DFT results

Q: What does rev-vdW-DF2 give for HCOOH on clean Ni(111) (adsorbed without dissociation, 1.20/nm²)?
A: The shortest bond from adsorbate O to surface Ni is 2.00 Å.